Compound, Space group, Case, Functional, Mean atomic volume [A^3/atom]
FeZn3C4, Immm, -, PBE, 10.2
InGaN2, P6_3mc, at 6 GPa, PBEsol, 12.1
LaY, P-6m2, at 8 GPa, PET-MAD-S 1.6 (machine-learned potential), 28.2
MgZnO2, Pmn2_1, -0.8% biaxial strain parallel to (001), AM05, 11.9